r²SCAN gives an O atom (bonded to 3 In and 1 Ga; 3.10 Å from the defect) at an O vacancy holding two H (charge 0; as two H on metals; the missing O was bonded to 2 In, 1 Ga and 1 Zn; nearest metals Ga at 2.0 Å, In at 2.4 Å, Zn at 2.4 Å, In at 2.5 Å and In at 3.2 Å) in amorphous indium gallium zinc oxide with an atomic ratio of In:Ga:Zn = 4:1:1 (remark: not checked against measurements; a learned potential made the glass; with the core hole its sign may differ) an O 1s binding energy shift in the initial-state approximation, relative to the O mean in the pristine film of 0.16 eV and an initial-state ΔBE(O 1s) vs. the same atom without the defect of 0.18 eV.
ωB97M-V/SMD//B3LYP-D4 predicts that the aqueous cleavage of the Si-O bond of Si(CH3)3-OSi(OH)3 (a cluster model of a silylated oxide or low-k film) by NH3 (adduct-free direct pathway, 1 M etchant, 3 added explicit waters) (remark: this method missed its lab check) has an activation free energy at 25 °C (largest rise from the reactants or any earlier minimum) of 108.9 kJ mol⁻¹, a log10 of the Eyring rate constant per bond (s⁻¹) at 25 °C and 1 M etchant of -6.3 and a log k$_{2}$ (Eyring, per bond, k$_{2}$ in M⁻¹ s⁻¹, 25 °C, infinite dilution) of -6.3.
transition-state theory on optB88-vdW//r2SCAN+rVV10 gives the reaction [C5H7O2]* + MoO2Br2 → Br* + [C5H7O2]MoO2Br at a full inhibitor layer of acetylacetone (enol) (bound by Hacac + NH2* → C5H7O2* + NH3; 3.4 per nm²) on amorphous Si$_{3}$N$_{4}$ film surface with NH$_{2}$ and NH site densities of 4.3 and 4.3 nm⁻², respectively (10 Pa gas pressure, 1.16 nm² cell) (remark: not checked against measurements; a higher saddle may lie on the way; its edge-sharing tetrahedra may be unusually reactive; one patch of a glass that a learned potential made; the slab has a lower form; with estimated vibrations) a log10 of the rate constant from the adsorbed state in s⁻¹ at 400 °C of -12.2.
PBEsol on r2SCAN geometries predicts that slip by 1/3[1$\bar{1}$00] on the (0001) plane in Ru (space group P6$_{3}$/mmc) (compressed by 3% perpendicular to the plane, with the work term for that constant stress included) (remark: not checked against measurements) has an unstable stacking energy, atoms relaxed only perpendicular to the fault plane of 1276 mJ/m² and a GSFE at full slip (normal relaxation only) of 829 mJ/m².
HSE06 predicts that PRu$_{2}$ (space group Pnma) (structure optimized with r2SCAN, axes chosen so that c > a > b) has an areal ballistic conductance for transport normal to the (001) plane of 0.298 ×10¹⁵ S/m², an areal ballistic conductance for transport normal to the (100) plane of 0.322 ×10¹⁵ S/m², an areal ballistic conductance for transport normal to the (010) plane of 0.219 ×10¹⁵ S/m², an areal ballistic conductance for transport normal to the (110) plane of 0.246 ×10¹⁵ S/m², an areal ballistic conductance for transport normal to the (101) plane of 0.305 ×10¹⁵ S/m² and an areal ballistic conductance for transport normal to the (011) plane of 0.226 ×10¹⁵ S/m².
LAK on r2SCAN geometries predicts that an O atom (bonded to 2 Ga and 2 Zn; 2.70 Å from the defect) at an O vacancy (charge +2; the missing O was bonded to 1 In, 1 Ga and 2 Zn; nearest metals Ga at 2.2 Å, In at 2.4 Å, Zn at 2.7 Å, Zn at 2.9 Å and Ga at 3.3 Å) in a-InGaZnO$_{4}$ cooled at a rate of 270 × 10¹² K/s (remark: such values missed their lab check; a learned potential made the glass) has a nuclear quadrupole coupling constant C_Q of ¹⁷O of 2.23 MHz.
r2SCAN+rVV10 gives EtSH adsorbed on AlN(0001), with NH2 on three in four of the top Al atoms and NH3 on the rest (1.00 intact molecules per nm²) (remark: the slab has an unscreened polarization field) a slab deformation energy of 0.01 eV, an energy cost of distorting the adsorbate from its free geometry to its adsorbed geometry of 0.00 eV, an adsorbate-surface interaction energy relative to the deformed fragments of -0.40 eV and a nonlocal dispersion contribution to the adsorption energy of -0.22 eV.
PBEsol gives S solute at the Σ5(001) twist GB in bcc Mo (1.01 at/nm² of solute) (remark: the same calculation in r2SCAN missed its lab check) a most negative segregation energy among the sites, from the most stable site in bulk Mo (negative = attractive) of -2.34 eV.
RPBE predicts that a 2-atom rhodium cluster on oxygen-covered W(110) (1/2 monolayer, three-fold hollows, 2×1) (best structure found, including reacted configurations) (remark: the same calculation in r2SCAN+rVV10 missed its lab check; it reacts with the surface, and a lower structure may well be missing) has an energy per atom to break the cluster up completely into isolated adatoms on the surface of 0.00 eV, an excess energy per atom relative to the bulk metal of 0.51 eV and a mean adsorption energy per atom relative to free atoms (positive = exothermic) of 4.48 eV.
rev-vdW-DF2//r2SCAN+rVV10 gives O$_{3}$ over fluorinated rutile TiO$_{2}$(110) bearing F at 5.2 nm⁻² in terminal and 5.2 nm⁻² in bridging sites (0.87 intact molecules per nm²) (remark: not checked against measurements; depends on the slab's thickness; the surface is metastable, as it has a lower form) an adsorption energy, negative when adsorption is favourable of -0.16 eV.
r2SCAN+rVV10 on rescaled rev-vdW-DF2 geometries gives one Ti atom filling a single Si vacancy in the top atomic layer of the Si-terminated (111) facet of CoSi$_{2}$ (optimized geometry has Ti off its nominal site) (remark: the same calculation in rev-vdW-DF2 missed its lab check on pure metals; the thin clean slab is slightly more stable with its upper planes slid) a substitution energy of Ti for Si relative to bulk Ti and bulk Si of -0.09 eV and an E$_{seg}$ (vs. equivalent site 6.1 Å deep, negative when this site is preferred) of -0.05 eV.
DD-PBE0 on HSE06 geometries gives the O–Cl complex (O$_\text{i}$–Cl$_\text{C}$) in 4H-CSi (space group P6$_{3}$mc) (4H polytype, charge 0, spin 1/2, on the quasi-cubic site of C, about Cs symmetry, nucleus: Si with 4 C at 1.87 to 1.89 Å, 4.83 Å from the atom with the most spin, mean of 2 alike) a Voronoi spin population of the atom of 0.009 electrons.
PBEsol gives polar orthorhombic (Pca21) HfO2 with Si on 3.12% of the cation sites and Ti on 3.12% of the cation sites (stress-free, one quasi-random Hf30SiTiO64 cell, single domain, axis 1 the long one and 3 along the polarization as counted from fluorite) (remark: not checked against measurements) a C$_{11}$ of 303 GPa, a C$_{22}$ of 363 GPa, a C$_{33}$ of 374 GPa, a C$_{23}$ of 119 GPa, a C$_{13}$ of 87 GPa and a C$_{12}$ of 107 GPa.
HSE06 on r2SCAN geometries predicts that an In atom (bonded to 5 O at 2.01 to 2.32 Å) in amorphous indium gallium zinc oxide with an atomic ratio of In:Ga:Zn = 2:2:1 (non-defective cell, melt-quench realization 7) (remark: such values missed their lab check, which had only other elements; a learned potential made the glass; the sign means little, as η is near 1) has a ¹¹⁵In C_Q of -260 MHz.
ωB97M-V//ωB97X-D3(BJ) gives dissociative electron ionisation of an isolated ZrFCl$_{2}$ molecule into ZrCl$_{2}$⁺, atomic fluorine and 2 outgoing electrons (remark: not checked against measurements) a thermodynamic energy threshold E$_{thr}$ at 0 K of 14.03 eV.
ωB97M-V//r2SCAN+rVV10 gives CF$_{4}$/a-SiO$_{2}$ (dried surface, strained exposed Si, 1.4 free OH nm⁻²) (0.69 intact molecules per nm²) (remark: the same calculation in r2SCAN+rVV10 missed its lab check; one small patch, and a learned potential made the glass; the surface is metastable, as it has a lower form) an adsorption energy, negative when adsorption is favourable of -0.32 eV.
B2GP-PLYP-D3(BJ)//ωB97X-D3(BJ) predicts that the gas-phase dissociative electron attachment e⁻ + isoprene → CH2CHCCH2⁻ + CH3 (parent molecule: 2-methyl-1,3-butadiene) (remark: not checked against measurements) has a thermodynamic energy threshold E$_{thr}$ at 0 K of 3.11 eV.
PBEsol gives interstitial S diffusion in HfO$_{2}$ (space group Pca2$_{1}$) (path: the lowest for long-range travel along one line, charge +2) (remark: a rival form or path lies close; not checked against measurements) a minimum eigenvalue of ΔP$_{ij}$ = P$_{ij}$(saddle) − ⟨P$_{ij}$(ground state)⟩, averaged over orientations, P being the elastic dipole tensor (positive for expansion) of -5.6 eV, an intermediate principal value of the saddle-point elastic dipole tensor relative to the orientation-averaged ground state (positive = expansive) of 3.1 eV and a max. principal value of the migration dipole tensor, transition state minus orientational average of the ground state (> 0 for expansion) of 17.4 eV.
r²SCAN gives hydrogen trapped by the nitrogen vacancy in AlNTi$_{2}$ (space group P6$_{3}$/mmc) (remark: not checked against measurements) a log₁₀ c$_{v}$ for 50% H trapping at 100 °C (c$_{v}$ in vacancies per host atom) of -13.4, a log₁₀ c$_{v}$ for 50% H trapping at 400 °C (c$_{v}$ in vacancies per host atom) of -7.5 and a log₁₀ c$_{v}$ for 50% H trapping at 800 °C (c$_{v}$ in vacancies per host atom) of -4.7.
CCSD(T)//ωB97X-D3(BJ) predicts that the gas-phase EI fragmentation pathway Mo(NH$_{2}$)$_{2}$ + e⁻ → [Mo(NH$_{2}$)]⁺ + NH$_{2}$ + 2e⁻ (remark: not checked against measurements) has a thermodynamic energy threshold E$_{thr}$ at 0 K of 10.40 eV.
B2GP-PLYP-D3(BJ)//ωB97X-D3(BJ) gives the gas-phase dissociative ionization e⁻ + CH2(SiMe3)2 → (CH3)2SiCH2Si(CH3)3⁺ (rearranged) + CH3 + 2 e⁻ (parent molecule: bis(trimethylsilyl)methane) (remark: not checked against measurements) a thermodynamic energy threshold E$_{thr}$ at 0 K of 9.56 eV.
r2SCAN-D4/SMD//B3LYP-D4 gives water attack on a SiF$_{3}$-CH(SiH$_{3}$)$_{2}$ cluster representing SiC or SiCO with Si–C bond rupture in aqueous medium (pure water, 3 explicit water molecules added, via the associative pathway) (remark: this method missed its lab check; the change with temperature is unreliable) a log10 k (Eyring, per bond, k in s⁻¹, 80 °C, pure water) of -7.4 and a log10 k (Eyring, per bond, k in s⁻¹, 160 °C, pure water) of -5.2.
PBEsol predicts that a perovskite SrTiO$_{3}$/CaTiO$_{3}$ (111) superlattice (3 and 1 cation planes in turn, stress-free, space group R3, pseudocubic axes a ≤ b ≤ c) (remark: not checked against measurements; functionals disagree on how polar it is; the cell is polar, so this may be a frozen ferroelectric's response; omits the quantum motion that keeps real SrTiO3 non-polar) has a P$_{ion}$ (formal charges) of 20.6 μC/cm2.
RPBE on r2SCAN+rVV10 geometries gives Zr (single atom) / free-standing pristine 1L 1H-WS$_{2}$ (remark: the same calculation in r2SCAN+rVV10 missed its lab check) a −ΔE$_{ads}$ at the most stable site, relative to the free atom of 1.76 eV and a penetration transition-state energy vs. free atom of 2.16 eV.